First-principles data

Q: What does GGA-PBE give for Mo2Hf2C3 [R3m, rhombohedral] (biaxially strained by +3% in the (11-20) plane)?
A: The length of lattice vector a is 3.275 Å, the unit-cell parameter c is 30.82 Å, the crystal density is 10.44 g/cc, the mean nearest-neighbour distance is 2.179 Å, the shortest center-to-vertex distance in the C coordination polyhedron is 2.045 Å and the longest C bond length in the first coordination shell is 2.416 Å.

Task: estimate the GGA-PBE result for Zr2Ba2Se3Te3 [P-6m2, hexagonal].
Answer: length of lattice vector a 7.541 Å, unit-cell parameter c 6.553 Å, crystal density 5.540 g/cc and mean nearest-neighbour distance 2.972 Å

Q: What does PBE+D3(BJ) give for MoTiS2Se2 [P3m1, trigonal] (-1% axial strain in the [1-100] direction)?
A: The length of lattice vector a is 3.263 Å, the unit-cell parameter c is 12.20 Å, the crystal density is 5.363 g/cc, the mean nearest-neighbour distance is 2.445 Å, the shortest center-to-vertex distance in the S coordination polyhedron is 2.389 Å and the longest S bond length in the first coordination shell is 2.417 Å.

Task: estimate the PBE+D3(BJ) result for copper diiodide [P4/mmm, tetragonal].
Answer: length of lattice vector a 5.187 Å, unit-cell parameter c 4.161 Å, crystal density 4.707 g/cc and mean nearest-neighbour distance 2.594 Å

Task: estimate the GGA-PBE result for Fe4Ca2Sr2Ge3 [Cmcm, orthorhombic].
Answer: length of lattice vector a 4.314 Å, lattice constant b 10.95 Å and unit-cell parameter c 20.18 Å

Q: What does GGA-PBEsol give for Al5P4As [Imm2, orthorhombic] (-2% axial strain in the [100] direction)?
A: The length of lattice vector a is 3.822 Å, the lattice constant b is 19.50 Å, the unit-cell parameter c is 5.562 Å, the crystal density is 2.674 g/cc, the mean nearest-neighbour distance is 2.369 Å and the shortest center-to-vertex distance in the As coordination polyhedron is 2.421 Å.

Q: What does GGA-PBEsol give for RuNiAl2 [P4/mmm] (-1% biaxial strain in the (110) plane)?
A: The length of lattice vector a is 2.965 Å, the unit-cell parameter c is 5.616 Å, the crystal density is 7.189 g/cc, the mean nearest-neighbour distance is 2.507 Å, the shortest center-to-vertex distance in the Al coordination polyhedron is 2.505 Å and the longest Al bond length in the first coordination shell is 2.965 Å.

Task: estimate the GGA-PBE result for Fe3Mn [P4/mmm, tetragonal] (biaxially strained by +1% in the (110) plane).
Answer: length of lattice vector a 4.017 Å, unit-cell parameter c 2.830 Å, crystal density 8.090 g/cc, mean nearest-neighbour distance 2.457 Å, shortest center-to-vertex distance in the Fe coordination polyhedron 2.457 Å and longest Fe bond length in the first coordination shell 2.457 Å

Task: estimate the GGA-PBE result for Al8C3Si3 [Cm, monoclinic] (biaxially strained by +2% in the (001) plane).
Answer: length of lattice vector a 19.28 Å, lattice constant b 3.220 Å, unit-cell parameter c 7.429 Å, crystal density 2.434 g/cc, mean nearest-neighbour distance 2.168 Å and shortest center-to-vertex distance in the C coordination polyhedron 1.965 Å

Q: What does GGA-PBEsol give for Nb2SrBa3O9 [P-3m1, trigonal]?
A: The length of lattice vector a is 5.928 Å, the unit-cell parameter c is 7.647 Å, the crystal density is 5.918 g/cc and the mean nearest-neighbour distance is 2.166 Å.

Task: estimate the GGA-PBE result for AlMoTi2C2 [P6_3mc, hexagonal] (under an applied pressure of 5 GPa).
Answer: length of lattice vector a 3.025 Å, unit-cell parameter c 18.38 Å, crystal density 5.532 g/cc, mean nearest-neighbour distance 2.206 Å, shortest center-to-vertex distance in the Al coordination polyhedron 2.777 Å and longest Al bond length in the first coordination shell 3.025 Å

Q: What does GGA-PBE give for Cd4S3Se [Cm, monoclinic] (biaxially strained by -3% in the (001) plane)?
A: The length of lattice vector a is 15.20 Å, the lattice constant b is 4.119 Å, the unit-cell parameter c is 7.482 Å, the crystal density is 4.938 g/cc, the mean nearest-neighbour distance is 2.560 Å and the shortest center-to-vertex distance in the S coordination polyhedron is 2.543 Å.